{"formula": "corundum (Al2O3)", "case": "H–N complex (H_i–N_O), charge state +1, C1 symmetry", "xc": "HSE06 at r²SCAN's lattice", "H···O distance from the defect H atom to the nearest acceptor it points toward [Å]": 1.841, "length of the defect's N-H bond [Å]": 1.028}
{"formula": "monoclinic InGaZnO4", "sg": "P2/m", "case": "H–N complex (H_i–N_O), ordered rows of Ga and Zn, defect charge 0, Cs point symmetry", "xc": "HSE06 at r²SCAN's lattice", "H···O distance from the defect H atom to the nearest acceptor it points toward [Å]": 2.054, "length of the defect's N-H bond [Å]": 1.012}
{"formula": "c-In2O3", "case": "H–Si complex (H_i–Si_In), charge +2, C1 symmetry, atom: the defect's H, with 1 O as neighbours", "xc": "r2SCAN", "H...O separation to the closest acceptor toward which the O-H bond is directed [Å]": 1.76, "O···O distance to the nearest acceptor that the O–H bond points toward [Å]": 2.53, "∠O–H···O (nearest acceptor faced by O–H) [°]": 133}
{"formula": "m-HfO2", "case": "N–H complex (N_i–H_i), charge state 0, C1 symmetry", "xc": "r2SCAN", "H···O distance from the defect H atom to the nearest acceptor it points toward [Å]": 1.829, "length of the defect's N-H bond [Å]": 1.016, "total spin magnetic moment [Bohr magnetons]": 0}
{"formula": "wurtzite ZnO", "sg": "P63mc", "case": "H–N complex (H_i–N_O), charge 0, Cs symmetry, atom: the defect's H, with 1 N as neighbours", "xc": "r2SCAN", "H···O distance to the nearest acceptor that the N–H bond points toward [Å]": 2.32, "N···O separation in the N–H···O contact with the nearest acceptor that the bond faces [Å]": 3.07, "N-H···O angle to the nearest acceptor that the N-H bond points toward [°]": 129}
{"formula": "tetragonal HfSiO4", "sg": "I41/amd", "case": "H–N complex (H_i–N_O), charge +2, C1 symmetry, atom: the defect's H, with 1 N as neighbours", "xc": "r2SCAN", "H···O distance to the nearest acceptor that the N–H bond points toward [Å]": 1.97, "N···O separation in the N–H···O contact with the nearest acceptor that the bond faces [Å]": 2.77, "N-H···O angle to the nearest acceptor that the N-H bond points toward [°]": 133}
{"formula": "monoclinic ZrO2", "sg": "P21/c", "case": "H–N complex (H_i–N_O), defect charge 0, O site with CN = 3, C1 point symmetry", "xc": "r2SCAN", "H···O distance from the defect H atom to the nearest acceptor it points toward [Å]": 2.149, "length of the defect's N-H bond [Å]": 1.024, "total spin magnetic moment [Bohr magnetons]": 0}
{"formula": "monoclinic Ga2O3", "case": "H–Fe complex (H_i–Fe_Ga), charge +1, at a 6-fold site of Ga, Cs symmetry, atom: the defect's H, with 1 O as neighbours", "xc": "r2SCAN", "H...O separation to the closest acceptor toward which the O-H bond is directed [Å]": 1.43, "O···O distance to the nearest acceptor that the O–H bond points toward [Å]": 2.48, "∠O–H···O (nearest acceptor faced by O–H) [°]": 179}